First-principles data

Calculations on an O atom (bonded to 3 In and 1 Zn at 2.03 to 2.29 Å) in low-density a-InGaZnO4 (ρ = 5.24 g/cm³) (melt-quench model no. 6, without defects) with LAK on r2SCAN geometries (remark: such values missed their lab check; a learned potential made the glass) yield an electric quadrupole coupling constant C_Q of the O-17 nucleus of -2.39 MHz.
With HSE06 on r2SCAN geometries, we obtain for an O atom (bonded to 3 In and 1 Zn; to 2 In and 1 Zn without the defect; 2.46 Å from the defect) at interstitial H (charge -1; as H on metal; nearest metals In at 1.9 Å, In at 2.0 Å, Ga at 2.8 Å, Ga at 3.0 Å and In at 3.1 Å) in a-In–Ga–Zn–O with cation ratio In:Ga:Zn = 10:1:1 (remark: such values missed their lab check; a learned potential made the glass; usually not the lowest form at this charge) an electric quadrupole coupling constant C_Q of the O-17 nucleus of -3.55 MHz.
With HSE06 on r2SCAN geometries, we obtain for an O atom (bonded to 1 In, 1 Ga and 2 Zn; 2.78 Å from the defect) at an O vacancy holding one H (charge -1; as H on metal; the missing O was bonded to 3 Ga; nearest metals Ga at 1.4 Å, Zn at 2.0 Å, Ga at 2.3 Å, Zn at 3.0 Å and Ga at 3.2 Å) in a-In–Ga–Zn–O with cation ratio In:Ga:Zn = 1:2:1 (remark: such values missed their lab check; a learned potential made the glass; metals trap two of the electrons, and in HSE06 such forms are almost never as stable as charge +1) an electric quadrupole coupling constant C_Q of the O-17 nucleus of -3.29 MHz.
Calculations on an O atom (bonded to 1 Ga and 2 Zn; 3.42 Å from the defect) at an O vacancy (charge 0; the missing O was bonded to 1 Ga and 3 Zn; nearest metals Ga at 1.6 Å, Zn at 1.8 Å, Zn at 2.5 Å, Zn at 2.7 Å and Ga at 3.6 Å) in amorphous gallium zinc oxide with an atomic Ga:Zn ratio of 1:1 with HSE06 on r2SCAN geometries (remark: such values missed their lab check; a learned potential made the glass; the sign means little, as η is near 1) yield an electric quadrupole coupling constant C_Q of the O-17 nucleus of -3.65 MHz.
Calculations on an O atom (bonded to 2 In and 1 Ga; 3.15 Å from the defect) at interstitial H (charge -1; as a hydroxyl; nearest metals Ga at 2.4 Å, In at 2.7 Å, In at 2.7 Å, In at 2.8 Å and In at 2.8 Å) in a-In–Ga–Zn–O with cation ratio In:Ga:Zn = 2:1:1 with r²SCAN (remark: such values missed their lab check; a learned potential made the glass; metals trap two of the electrons, and in HSE06 such forms are almost never as stable as charge +1) yield an electric quadrupole coupling constant C_Q of the O-17 nucleus of 4.78 MHz and an asymmetry parameter of the nuclear quadrupole interaction of 0.37.
Calculations on an O atom (bonded to 2 In and 2 Zn; 3.37 Å from the defect) at an O vacancy holding one H (charge +1; as H on metal; the missing O was bonded to 1 In and 3 Zn; nearest metals Zn at 1.9 Å, Zn at 2.0 Å, Zn at 2.1 Å, Zn at 2.7 Å and In at 3.0 Å) in amorphous indium zinc oxide with an atomic In:Zn ratio of 1:1 with LAK on r2SCAN geometries (remark: such values missed their lab check; a learned potential made the glass; includes a lasting rearrangement of the glass; the sign means little, as η is near 1) yield an electric quadrupole coupling constant C_Q of the O-17 nucleus of -0.93 MHz.
With r²SCAN, we obtain for an O atom (bonded to 3 In at 2.06 to 2.17 Å) in amorphous indium gallium oxide with an atomic In:Ga ratio of 2:1 (melt-quench model no. 2, without defects) (remark: such values missed their lab check; a learned potential made the glass) an electric quadrupole coupling constant C_Q of the O-17 nucleus of 4.31 MHz and an asymmetry parameter of the nuclear quadrupole interaction of 0.67.
With r2SCAN with semicore states, we obtain for an O atom (bonded to 3 Ga at 1.83 to 2.00 Å) in amorphous gallium zinc oxide with an atomic Ga:Zn ratio of 5:1 (melt-quench model no. 1, without defects) (remark: such values missed their lab check; a learned potential made the glass) an electric quadrupole coupling constant C_Q of the O-17 nucleus of 3.73 MHz.
With r²SCAN, we obtain for an O atom (bonded to 1 In, 1 Ga and 1 Zn; 3.04 Å from the defect) at an O vacancy (charge +2; the missing O was bonded to 1 In, 1 Ga and 1 Zn; nearest metals In at 2.2 Å, Zn at 2.3 Å, Ga at 2.8 Å, Zn at 3.1 Å and Zn at 3.4 Å) in a-In–Ga–Zn–O with cation ratio In:Ga:Zn = 1:1:4 (remark: such values missed their lab check; a learned potential made the glass) an electric quadrupole coupling constant C_Q of the O-17 nucleus of 4.56 MHz and an asymmetry parameter of the nuclear quadrupole interaction of 0.51.
With LAK on r2SCAN geometries, we obtain for an O atom (bonded to 2 In and 1 Ga; to 1 In and 2 Ga without the defect; 2.77 Å from the defect) at an O vacancy holding one H (charge -1; as H on metal; the missing O was bonded to 3 In and 1 Ga; nearest metals In at 2.1 Å, Ga at 2.2 Å, In at 2.5 Å, In at 2.7 Å and In at 3.7 Å) in amorphous indium gallium oxide with an atomic In:Ga ratio of 3:1 (remark: such values missed their lab check; a learned potential made the glass; it may ionize in a larger cell; metals trap two of the electrons, and in HSE06 such forms are almost never as stable as charge +1) an electric quadrupole coupling constant C_Q of the O-17 nucleus of 3.05 MHz.
Calculations on an O atom (bonded to 2 In, 1 Ga and 1 Zn; 2.51 Å from the defect) at interstitial H (charge +1; as a hydroxyl; nearest metals In at 2.6 Å, Ga at 2.6 Å, In at 2.8 Å, In at 3.1 Å and In at 3.1 Å) in a-In–Ga–Zn–O with cation ratio In:Ga:Zn = 3:2:1 with HSE06 on r2SCAN geometries (remark: such values missed their lab check; a learned potential made the glass; includes a lasting rearrangement of the glass) yield an electric quadrupole coupling constant C_Q of the O-17 nucleus of 4.99 MHz.
With HSE06 on r2SCAN geometries, we obtain for an O atom (bonded to 2 In and 2 Zn; 3.20 Å from the defect) at interstitial H (charge +1; as a hydroxyl; nearest metals Zn at 2.5 Å, Zn at 2.5 Å, Zn at 2.5 Å, In at 2.6 Å and In at 2.7 Å) in amorphous In-Ga-Zn oxide (In:Ga:Zn = 2:1:2) (remark: such values missed their lab check; a learned potential made the glass; the structure isn't a minimum in HSE06) an electric quadrupole coupling constant C_Q of the O-17 nucleus of -1.49 MHz.
With HSE06 on r2SCAN geometries, we obtain for an O atom (bonded to 1 In, 2 Ga and 1 Zn; to 2 In and 2 Zn without the defect; 2.40 Å from the defect) at interstitial H (charge -1; as H on metal; nearest metals Zn at 1.8 Å, In at 1.9 Å, Zn at 2.5 Å, In at 2.7 Å and Ga at 3.3 Å) in a-In–Ga–Zn–O with cation ratio In:Ga:Zn = 3:1:2 (remark: such values missed their lab check; a learned potential made the glass; usually not the lowest form at this charge; includes a lasting rearrangement of the glass; the sign means little, as η is near 1) an electric quadrupole coupling constant C_Q of the O-17 nucleus of -1.69 MHz.
With HSE06 on r2SCAN geometries, we obtain for an O atom (bonded to 1 In, 1 Ga and 1 Zn; 2.67 Å from the defect) at interstitial H (charge +1; as a hydroxyl; nearest metals Zn at 2.2 Å, Ga at 2.4 Å, In at 2.5 Å, In at 2.8 Å and In at 2.9 Å) in a-In–Ga–Zn–O with cation ratio In:Ga:Zn = 5:1:3 (remark: such values missed their lab check; a learned potential made the glass) an electric quadrupole coupling constant C_Q of the O-17 nucleus of 5.21 MHz.
With r²SCAN, we obtain for an O atom (bonded to 2 In, 1 Ga and 1 Zn; 3.56 Å from the defect) at interstitial H (charge +1; as a hydroxyl; nearest metals Zn at 2.6 Å, Ga at 2.7 Å, Zn at 2.8 Å, Zn at 2.8 Å and In at 2.9 Å) in amorphous In-Ga-Zn oxide (In:Ga:Zn = 5:1:6) (remark: such values missed their lab check; a learned potential made the glass) an electric quadrupole coupling constant C_Q of the O-17 nucleus of 1.54 MHz and an asymmetry parameter of the nuclear quadrupole interaction of 0.77.
Calculations on an O atom (bonded to 2 Ga and 1 Zn; 3.49 Å from the defect) at interstitial H (charge -1; as a hydroxyl; nearest metals Zn at 2.6 Å, Zn at 2.6 Å, Zn at 2.6 Å, Zn at 2.7 Å and Zn at 2.7 Å) in amorphous gallium zinc oxide with an atomic Ga:Zn ratio of 2:1 with HSE06 on r2SCAN geometries (remark: such values missed their lab check; a learned potential made the glass; metals trap two of the electrons, and in HSE06 such forms are almost never as stable as charge +1; includes a lasting rearrangement of the glass; the sign means little, as η is near 1) yield an electric quadrupole coupling constant C_Q of the O-17 nucleus of 4.62 MHz.
With r²SCAN, we obtain for an O atom (bonded to 2 In and 1 Zn at 1.88 to 2.14 Å) in a-In–Ga–Zn–O with cation ratio In:Ga:Zn = 4:2:3 (melt-quench model no. 5, without defects) (remark: such values missed their lab check; a learned potential made the glass) an electric quadrupole coupling constant C_Q of the O-17 nucleus of 4.89 MHz and an asymmetry parameter of the nuclear quadrupole interaction of 0.51.
With r²SCAN, we obtain for an O atom (neighbours Zn at 1.90 Å (which has 4 O), Zn at 1.91 Å (4 O), Zn at 1.93 Å (3 O); 3.62 Å from the defect) at an O vacancy holding one H (charge -1; as H on metal; the missing O was bonded to 1 In and 3 Zn; nearest metals In at 1.9 Å, Zn at 1.9 Å, Zn at 2.3 Å, Zn at 2.4 Å and Zn at 3.6 Å) in amorphous indium zinc oxide with an atomic In:Zn ratio of 1:2 (remark: such values missed their lab check; a learned potential made the glass; it may ionize in a larger cell; metals trap two of the electrons, and in HSE06 such forms are almost never as stable as charge +1) an electric quadrupole coupling constant C_Q of the O-17 nucleus of 4.93 MHz and an asymmetry parameter of the nuclear quadrupole interaction of 0.40.
With LAK on r2SCAN geometries, we obtain for an O atom (bonded to 4 Zn at 1.96 to 2.04 Å) in amorphous gallium zinc oxide with an atomic Ga:Zn ratio of 1:5 (melt-quench model no. 1, without defects) (remark: such values missed their lab check; a learned potential made the glass) an electric quadrupole coupling constant C_Q of the O-17 nucleus of 1.96 MHz.
With LAK on r2SCAN geometries, we obtain for an O atom (bonded to 3 In at 2.08 to 2.17 Å) in amorphous In-Ga-Zn oxide (In:Ga:Zn = 3:1:1) (defect-free, quenched sample 3) (remark: such values missed their lab check; a learned potential made the glass) an electric quadrupole coupling constant C_Q of the O-17 nucleus of -3.86 MHz.
Calculations on an O atom (bonded to 3 Ga; 3.56 Å from the defect) at an O vacancy holding one H (charge +1; as H on metal; the missing O was bonded to 1 In and 2 Ga; nearest metals Ga at 1.9 Å, Ga at 1.9 Å, In at 2.7 Å, Zn at 3.4 Å and In at 3.5 Å) in a-In–Ga–Zn–O with cation ratio In:Ga:Zn = 1:3:2 with r²SCAN (remark: such values missed their lab check; a learned potential made the glass) yield an electric quadrupole coupling constant C_Q of the O-17 nucleus of 5.03 MHz and an asymmetry parameter of the nuclear quadrupole interaction of 0.15.
With LAK on r2SCAN geometries, we obtain for an O atom (bonded to 4 In; 3.90 Å from the defect) at an O vacancy holding two H (charge 0; as two H on metals; the missing O was bonded to 4 In; nearest metals In at 1.8 Å, In at 2.4 Å, In at 2.5 Å, In at 3.1 Å and In at 3.7 Å) in a-In2O3 (remark: such values missed their lab check; a learned potential made the glass) an electric quadrupole coupling constant C_Q of the O-17 nucleus of -2.40 MHz.
With HSE06 on r2SCAN geometries, we obtain for an O atom (bonded to 3 In and 1 Ga; 2.66 Å from the defect) at an O vacancy holding one H (charge +1; as H on metal; the missing O was bonded to 1 In and 3 Ga; nearest metals Ga at 1.8 Å, In at 2.0 Å, Ga at 2.5 Å, Ga at 2.7 Å and Ga at 3.0 Å) in amorphous indium gallium oxide with an atomic In:Ga ratio of 1:1 (remark: such values missed their lab check; a learned potential made the glass) an electric quadrupole coupling constant C_Q of the O-17 nucleus of 2.34 MHz.
With HSE06 on r2SCAN geometries, we obtain for an O atom (bonded to 3 Zn at 1.87 to 1.93 Å) in a-In–Ga–Zn–O with cation ratio In:Ga:Zn = 2:2:1 (melt-quench model no. 2, without defects) (remark: such values missed their lab check; a learned potential made the glass) an electric quadrupole coupling constant C_Q of the O-17 nucleus of 4.92 MHz.
Calculations on an O atom (bonded to 3 In and 1 Zn; 3.90 Å from the defect) at interstitial H (charge -1; as a hydroxyl; nearest metals In at 2.4 Å, In at 2.7 Å, In at 2.7 Å, In at 2.7 Å and In at 2.8 Å) in amorphous indium zinc oxide with an atomic In:Zn ratio of 5:1 with r²SCAN (remark: such values missed their lab check; a learned potential made the glass; it may ionize in a larger cell; metals trap two of the electrons, and in HSE06 such forms are almost never as stable as charge +1) yield an electric quadrupole coupling constant C_Q of the O-17 nucleus of 2.66 MHz and an asymmetry parameter of the nuclear quadrupole interaction of 0.58.
Calculations on an O atom (bonded to 1 Ga and 2 Zn at 1.84 to 1.97 Å) in a-In–Ga–Zn–O with cation ratio In:Ga:Zn = 2:3:1 (melt-quench model no. 1, without defects) with LAK on r2SCAN geometries (remark: such values missed their lab check; a learned potential made the glass) yield an electric quadrupole coupling constant C_Q of the O-17 nucleus of 4.27 MHz.
With LAK on r2SCAN geometries, we obtain for an O atom (bonded to 1 In and 3 Zn; 3.42 Å from the defect) at an O vacancy (charge 0; the missing O was bonded to 1 In and 3 Zn; nearest metals Zn at 1.8 Å, Zn at 1.8 Å, Zn at 1.8 Å, In at 2.2 Å and Zn at 3.1 Å) in amorphous In-Zn oxide (In:Zn = 1:3) (remark: such values missed their lab check; a learned potential made the glass; includes a lasting rearrangement of the glass) an electric quadrupole coupling constant C_Q of the O-17 nucleus of 3.55 MHz.
With r²SCAN, we obtain for an O atom (bonded to 1 Ga and 2 Zn; 3.06 Å from the defect) at an O vacancy holding one H (charge +1; as H on metal; the missing O was bonded to 1 In, 2 Ga and 1 Zn; nearest metals Ga at 1.8 Å, Zn at 1.9 Å, In at 2.6 Å, Ga at 2.9 Å and Ga at 3.3 Å) in a-In–Ga–Zn–O with cation ratio In:Ga:Zn = 1:3:6 (remark: such values missed their lab check; a learned potential made the glass; includes a lasting rearrangement of the glass) an electric quadrupole coupling constant C_Q of the O-17 nucleus of 5.04 MHz and an asymmetry parameter of the nuclear quadrupole interaction of 0.78.
Calculations on an O atom (bonded to 1 In, 1 Ga and 2 Zn; 3.51 Å from the defect) at interstitial H (charge +1; as a hydroxyl; nearest metals Zn at 2.4 Å, Zn at 2.6 Å, Zn at 2.9 Å, In at 2.9 Å and In at 3.4 Å) in amorphous In-Ga-Zn oxide (In:Ga:Zn = 1:1:2) with LAK on r2SCAN geometries (remark: such values missed their lab check; a learned potential made the glass) yield an electric quadrupole coupling constant C_Q of the O-17 nucleus of 2.54 MHz.